BaAgSF (space group P4/nmm, No. 129) by HSE → calculated minimum direct band gap 2.59 eV
Ba2PtTe (space group Fm-3m, No. 225) by r²SCAN, of the electrons alone, at long wavelengths → double refraction 0.000, refractive index 3.367
KNaMg2H3F3 (space group R-3m, No. 166) by HSE → calculated band gap 5.84 eV
Na2MgPb (space group P63/mmc) by GGA-PBEsol → magnetic moment 0.00 μB/atom
Zr3Os (space group Fm-3m, No. 225) by GGA-PBE → lowest intraband plasma frequency over all polarization directions 6.37 eV, maximum directional plasma frequency ω_p,max 6.37 eV, root-mean-square band velocity at E_F 4.76 10⁵ m/s, electron mean free path–resistivity product λρ_0 6.1 10⁻¹⁶ Ω m², ρλ along the best axis 6.1 10⁻¹⁶ Ω m², ρ × λ (worst-case axis) 6.1 10⁻¹⁶ Ω m²
Na4GeO4 (space group I-4, No. 82) by r²SCAN → ΔE_f -1.74 eV atom⁻¹
Cu3VTe2S2 (space group Cmm2) by r²SCAN → cell volume per atom 22.5 Å³/atom
KYNi2Te4 (space group P4mm, No. 99) by r²SCAN+rVV10, from the optical spectrum → free-carrier plasma frequency ω_p 4.49 eV